Simulation summary

| Formula | Case | Theory | Length of its Mo-S bond to the surface (before the kick) [Å] | Mo-S bond length within the group (before the kick) [Å] | Mean Mo-F bond length within the group (before the kick) [Å] | Total Bader charge of the group (before the kick) [e] | Bader charge of the kicked Mo (before the kick) [e] | Mean Bader charge of the S bonded to it (before the kick) [e] |
|---|---|---|---|---|---|---|---|---|
| monolayer MoS₂ decorated with F at 2.9 per nm² | recoil ejection of MoF3S from the surface, whole MoF₃S group kicked along the outward surface normal, 1 Mo–S bond to the surface, group's Mo atom 1.57 Å below the topmost atom, 1.40 nm² cell, 0 K | r2SCAN | 2.37 | 2.09 | 1.88 | 0.17 | 2.05 | -0.61 |